(110)-oriented Si with an otherwise H-saturated surface, reaction GeCl3* + H* → GeCl2* + HCl(g) (elimination from an adsorbed fragment; the group's Cl leaves with the other site's H, and its Ge atom bonds to that site) at two bonded surface atoms (Ge-GeCl3 and Ge-H), A_cell = 1.25 nm² by RPBE//r2SCAN+rVV10 (remark: not checked against measurements) → ΔE_rxn (to separated products) 1.44 eV, reaction energy to the bound products, pre-desorption 1.43 eV, E_des of the gas-phase product 0.01 eV
bare Ir(111) surface, band of the Ir-F stretch of F bonded to Ir (one mode per cell) at the reacting site after the step MoF6 → MoF5* + F*, 1.0 nm² per periodic cell by r2SCAN+rVV10 (remark: the product may have lower forms) → average interatomic distance in the bonds that stretch 1.948 Å, Cartesian spring constant between the bonded atoms along the internuclear axis 17.7 eV/Å²
free-standing rutile (P42/mnm) TiO2(110) slab with 6 cation layers, 2 × 1 lateral supercell, no passivation, In_Ti ×2 and V_O ×1 per 38 Å² cell, dopants in the mid-slab layers by r2SCAN+rVV10 (remark: not checked against measurements) → mean CN_eff(In) 5.6, mean indium bond length ⟨d⟩ 2.130 Å, mean Bader charge qB of indium 2.00 e, shortest In–In distance 4.34 Å, minimum distance r_min from In to the O vacancy site 3.42 Å, average bond vector change in regions remote from the dopants 0.03 Å
the reaction OH* → H* + O* on Rh(211) precovered with 7.5 C per nm², 1.07 nm² cell by harmonic transition-state theory on rev-vdW-DF2 (remark: this method missed its lab check on clean surfaces' barriers; the surface itself rearranges; the search may have missed a lower arrangement of the layer; may include a further rebuilding of the surface) → log10 k_fwd (s⁻¹) at 200 °C 1.4, log10 k_fwd (s⁻¹) at 300 °C 3.4, log10 k_fwd (s⁻¹) at 400 °C 4.8, log10 of the site-normalized backward rate constant in s⁻¹ at unit coverages, 300 °C 3.6
hydroxylated wurtzite ZnO(0001), with 5.6 bridging OH per nm², surface Zn atom (bonded to 3 O, and to C of the adsorbate; 1.2 Å below the adsorbate-free surface's top heavy atom) beside intact adsorbed acetylacetone (enol), coverage 0.92 per nm² by PBEsol ΔSCF on r2SCAN+rVV10 geometries (remark: the slab has an unscreened polarization field; the slab's own field lowers the top's lines by roughly 0.2 eV against the substrate's; its calibration, in a metal, may not carry over; at best metastable, as a reacted form is lower; a bond of the surface opens) → Zn 2p3/2 BE (vs. E_vac of the adsorbate-free surface, one-point calibration to experiment) 1024.35 eV
hafnium nitride (HfN) (Fm-3m), vacancy-mediated migration of scandium, substitutional on the Hf site, paired with V_Hf by PBEsol on r2SCAN geometries (remark: not checked against measurements; activation energies built on it missed their lab check) → barrier to long-range 3D migration 4.83 eV, highest transition-state energy among the impurity hops, referenced to the ground-state impurity–vacancy complex 4.06 eV
amorphous HfO2 film on a monolayer of WSe2, W atom (bonded to 1 F at 2.22 Å and 5 Se at 2.49 to 2.53 Å; bonded to the added F; 3.1 Å into the monolayer WSe2 from the other interface) at a Se vacancy with added 2 F (charge 0; 1.3 Å into the monolayer WSe2 from the interface) in a stack by PBEsol ΔSCF on HSE06+D3(BJ) geometries (remark: atoms' shifts narrowly missed their lab check; one small model of the interface) → chemical shift of the W 4f line relative to its mean in defect-free monolayer WSe2 0.54 eV, initial-state part of the W 4f shift (relative to the mean line inside the monolayer WSe2 without the defect) 0.59 eV, final-state (screening) part of the W 4f shift (relative to the mean line inside the monolayer WSe2 without the defect) -0.05 eV
intermediate formed when Ta(CH3)2Cl3 undergoes gas-phase ligand exchange with Al(CH3)3 to yield Ta(CH3)3Cl2 and Al(CH3)2Cl, in the singlet state, with the new bonds and those yet to be cleaved by ωB97X-D3(BJ) → separation of the aluminum and chlorine atoms between which the reaction forms a bond 2.22 Å, bond order (Mayer) of the Al–Cl bond formed on going from reactants to products 0.69
gas-phase reaction SiH3N(CH3)2 + Ga(CH3)3 → SiH2(CH3)(N(CH3)2) + GaH(CH3)2 by ωB97X-D3(BJ) → length of the reacting Si–H bond in the first reactant 1.49 Å, BO_Mayer(Si–H) of the reacting bond in reactant 1 0.95, net charge on the Si atom in reactant 1 by Hirshfeld partitioning 0.34 e, second reactant's reacting Ga–C bond length 1.97 Å, Mayer bond index for the Ga-C bond that reacts in the second reactant 1.03, Hirshfeld charge on Ga in the second reactant 0.52 e
amorphous InGaO_x (In/Ga = 3/1), O atom (bonded to 3 In; 2.46 Å from the defect) at interstitial H (charge -1; as a hydroxyl; nearest metals In at 2.5 Å, In at 2.5 Å, In at 2.8 Å, In at 3.0 Å and In at 3.3 Å) by r2SCAN meta-GGA (remark: not checked against measurements; a learned potential made the glass; it may ionize in a larger cell; metals trap two of the electrons, and in HSE06 such forms are almost never as stable as charge +1; includes a lasting rearrangement of the glass; without the cell's charged background, about 0.2 eV higher per unit of positive charge; with the core hole its sign may differ) → initial-state O 1s core-level binding energy shift relative to the O average in the defect-free film -0.43 eV, O 1s binding energy shift without final-state effects, relative to the same atom in the absence of the defect -0.33 eV
amorphous In-Ga oxide (In:Ga = 1:5), Ga atom (bonded to 5 O; 2.47 Å from the defect) at interstitial H (charge +1; as a hydroxyl; nearest metals Ga at 2.3 Å, Ga at 2.5 Å, Ga at 2.5 Å, Ga at 2.7 Å and Ga at 3.2 Å) by r2SCAN meta-GGA (remark: not checked against measurements; a learned potential made the glass; without the cell's charged background, about 0.2 eV higher per unit of positive charge; with the core hole its sign may differ) → initial-state Ga 1s core-level binding energy shift relative to the Ga average in the defect-free film -0.12 eV, Ga 1s binding energy shift without final-state effects, relative to the same atom in the absence of the defect 0.20 eV
HN(CH3)2 at Al-terminated ZrAl3(110) (D0₂₃ phase) by RPBE//rev-vdW-DF2 (remark: the same calculation in rev-vdW-DF2 missed its lab check) → E_ads (negative if bound) -0.62 eV, formation energy E_f with respect to gaseous CH4, NH3 and H2 1.57 eV
tantalum carbide (TaC) (Fm-3m), free-standing [100] NW (diameter 1.01 nm), periodic Ta16C16 cell of 32 atoms, current parallel to the wire, at 300 K by RPBE on rescaled r2SCAN geometries (remark: not checked against measurements) → ballistic conductance Gb 10.0 G₀, ballistic electrical conductance divided by cross-section area 0.957 ×10¹⁵ S/m², ballistic conductance per unit area relative to bulk 1.03, σ/σ_bulk in the constant relaxation time approximation with τ = τ_bulk 0.701
InGaZnO4 in the amorphous state, O atom (bonded to 1 In, 1 Ga and 1 Zn; 2.84 Å from the defect) at an O vacancy with one H 3.5 Å away (charge -1; as H on metal; the missing O was bonded to 3 In and 1 Zn; the metals nearest to the vacant site are Zn at 1.5 Å, Zn at 1.7 Å, Zn at 1.8 Å, Zn at 2.4 Å and Zn at 3.2 Å) by r2SCAN meta-GGA (remark: not checked against measurements; a learned potential made the glass; metals trap two of the electrons, and in HSE06 such forms are almost never as stable as charge +1; includes a lasting rearrangement of the glass; without the cell's charged background, about 0.2 eV higher per unit of positive charge; with the core hole its sign may differ) → initial-state O 1s core-level binding energy shift relative to the O average in the defect-free film -0.47 eV, O 1s binding energy shift without final-state effects, relative to the same atom in the absence of the defect -0.09 eV
2×1-reconstructed clean Si(001), reaction GeH3Cl(g) → GeH3* + Cl* (dissociative adsorption; the two halves go to facing atoms of two dimer rows) at whichever two nearby dimer atoms give the lowest path (bare Si and bare Si), in-plane supercell area 2.36 nm² by HSE06-D3(BJ)//r2SCAN+rVV10 (remark: r2SCAN+rVV10 missed its lab check on barriers; a state with two lone dangling bonds may have a lower, spin-polarized form; the saddle may be that of another motion) → activation energy from the adsorbed state 0.11 eV, overall energy barrier (largest rise from any state to a later one) 0.11 eV
gaseous WH2Cl4 by ωB97X-D3(BJ) → μ_tot 0.08 D
amorphous In-Zn oxide (In:Zn = 2:1), Zn atom (bonded to 4 O; 3.72 Å from the defect) at interstitial H (charge -1; as H on metal; nearest metals Zn at 2.0 Å, In at 2.0 Å, Zn at 2.0 Å, Zn at 2.3 Å and Zn at 3.1 Å) by LAK on r2SCAN geometries (remark: such values missed their lab check; a learned potential made the glass; it may ionize in a larger cell; usually not the lowest form at this charge) → ⁶⁷Zn quadrupole coupling C_Q (eQV_zz/h) 21.1 MHz
the aqueous cleavage of the Si-N bond of Si(OH)3-NHSiH3 (a cluster model of silicon nitride) by F⁻, 2 further explicit waters, etchant at 1 mol/L, associative path by DLPNO-CCSD(T)/CBS//B3LYP-D4 plus ωB97M-V/SMD solvation (remark: this method missed its lab check; the change with temperature is unreliable; ωB97M-V's Si-N barriers are far below those from measured etch rates) → log10 k (Eyring, per bond, k in s⁻¹, 80 °C, 1 M etchant) 3.6
S vacancy plus N close to the interface between amorphous HfO2 and a MoS2 monolayer, 1L-MoS2 side of interface 1, defect-interface separation 1.5 Å by HSE06+D3(BJ) (remark: one site in one model; shallow levels aren't counted) → energetically favored charge state with EF at the top of the valence band of monolayer MoS2 1 e, lowest-energy charge state when the Fermi level is at the conduction band edge of the MoS2 monolayer -1 e
amorphous InGaO_x (In/Ga = 2/1), O atom (bonded to 3 In and 1 Ga; 2.87 Å from the defect) at an O vacancy holding one H (charge -1; as H on metal; the missing O was bonded to 3 In and 1 Ga; nearest metals In at 1.9 Å, Ga at 2.1 Å, In at 2.1 Å, In at 2.6 Å and In at 3.3 Å) by r2SCAN meta-GGA (remark: such values missed their lab check; a learned potential made the glass; the structure isn't a minimum in HSE06; it may ionize in a larger cell; metals trap two of the electrons, and in HSE06 such forms are almost never as stable as charge +1) → ¹⁷O QCC (C_Q) -3.23 MHz, EFG tensor asymmetry 0.83
anatase titanium dioxide, hydrogen-yttrium pair (H_i–Y_Ti), charge +1, spin 1/2, about Cs symmetry, nucleus: H with 1 O at 0.97 Å, part of the defect, 4.98 Å from the atom with the most spin by r2SCAN on HSE06 geometries (remark: a lower, rearranged state exists) → ¹H isotropic hyperfine coupling constant -0.02 MHz, ¹H dipolar hyperfine coupling T (A∥ = a_iso + 2T) 0.54 MHz, Voronoi spin population of the atom 0.000 electrons
shorted capacitor of polar (Pca21) Hf0.5Zr0.5O2 (001) on Ti-ended TiN(111) and under Mo(110), 8 cation planes thick, ordered alloy, rock-salt TiN and bcc Mo strained to fit the film, abrupt single-domain model, polarization counted from cubic fluorite, polarized away from the top interface by LDA on r2SCAN+rVV10 geometries (remark: the same calculation in HSE06 missed its lab check; the film became distorted at an interface) → electron Schottky barrier height with polarization pointing away from the interface 1.21 eV, conduction-band offset from the electrode Fermi level (P toward the interface) 0.27 eV, hole SBH at the interface on the tail side of the polarization vector 2.74 eV, depth of the valence-band maximum below the electrode Fermi level (P toward the interface) 3.67 eV
the third intermediate in the aqueous oxidation of the Ge-Si bond of GeH3-SiH3 (a cluster model of SiGe) by H2O2 with F⁻, 3 further explicit waters, etchant at 1 mol/L, its parts already together, multistep oxidation; at this point: with the bond broken and nothing in its place by B3LYP-D4/C-PCM → distance between the central Ge and the leaving Si 6.055 Å
α-cristobalite SiO2(101) with 4.9 single silanols per nm², band of the rock of CH3 bonded to Si (the highest in wavenumber of 3 such; 3 modes per cell) at the reacting site before the step O-SiMe3* + SiH2Cl2 → O-SiH2Cl* + SiMe3Cl (earlier: SiMe3(NMe2) binds at O-H and loses NMe2 as HNMe2), 1.6 nm² cell by rev-vdW-DF2 (remark: such values missed their lab check in r2SCAN+rVV10) → intensity-weighted ⟨ν̃_harm⟩ 841 cm^-1
θ-Al2O3 (C2/m), Hf on Al's site, on the Al site with 6 O neighbours at a mean 1.93 Å, net spin 0 μB at charge +1 and 1 μB at charge 0 by r2SCAN meta-GGA → configuration-coordinate difference ΔQ between the q = +1 and q = 0 equilibrium geometries 2.95 amu^½ Å, largest shift in atomic position between the relaxed +1 and 0 charge states 0.17 Å
gas-phase dissociative ionization e⁻ + SnCl2(NMe2) → SnCl2 + NMe2⁺ (rearranged) + 2 e⁻ by ωB97M-V//ωB97X-D3(BJ) (remark: not checked against measurements) → 0 K thermochemical threshold energy 6.79 eV
AlGa3P4 (P-43m), lithium atom occupying a gallium lattice site (Li_Ga), alloy with an ordered atomic arrangement by HSE06 hybrid DFT (remark: this charge state isn't settled) → closest lithium–gallium distance, charge state +4 2.46 Å, off-center displacement of Li (charge state +4) 2.39 Å
CuAl2 (I4/mcm), randomly placed Ag atoms on Al sites, 6.2 per 100 lattice sites, or 9% of the Al sites by DFT (PBEsol) → calculated density 5.06 g/cm3, volume dilatation referred to a perfect lattice of as many sites (uncertain by no less than 0.5 percentage points) 0.1 %
tungsten adatom on the silicon/tungsten-terminated (110) face of WSi2 (C11b), ideal, unreconstructed surface by PBEsol + transition-state theory with r2SCAN vibrations (remark: the same calculation in r2SCAN missed its lab check on pure metals' adatoms; its lowest form is W on Si's site plus Si adatom; this ideal face wouldn't be stable in equilibrium; may not be converged with the cell's size) → lg(δD) for surface mass transport parallel to [-110], δD in cm³/s, T = 100 °C, stoichiometric crystal -64.9, lg(δD) for surface mass transport parallel to [-110], δD in cm³/s, T = 300 °C, stoichiometric crystal -45.6, lg(δD) for surface mass transport parallel to [-110], δD in cm³/s, T = 400 °C, stoichiometric crystal -40.2
a single Pt adatom at an A step (with a square microfacet) of Ag(111) by r2SCAN+rVV10 (remark: the adatom is metastable, as it's lower once it enters or rearranges the surface) → E(step foot) − E(terrace) -1.062 eV
a bilayer of GaSe-type GaInS2 (S-In-Ga-S from the bottom) on SnS2 in AbC BccB stacking, sites lettered from the bottom, anions in capitals, strained to a common lattice by HSE06 on r2SCAN+rVV10 geometries (remark: not checked against measurements) → valence-band maximum (VBM) energy referenced to the upper vacuum level, at a fraction 0.28 of the path from Γ to K -6.623 eV, VBM weight on layer 1 from the bottom 14 %, VBM weight on layer 2 from the bottom 86 %, conduction band minimum at M relative to the top vacuum level -4.560 eV, layer 1 contribution to the CBM (layers counted from the bottom) 98 %, layer 2 contribution to the CBM (layers counted from the bottom) 2 %
amorphous InZnO_x (In/Zn = 1/2), O atom (bonded to 1 In and 3 Zn at 1.96 to 2.23 Å) (the higher in coupling of 2 such), defect-free quenched configuration #4 by HSE06 on r2SCAN geometries (remark: such values missed their lab check; a learned potential made the glass) → ¹⁷O QCC (C_Q) 2.79 MHz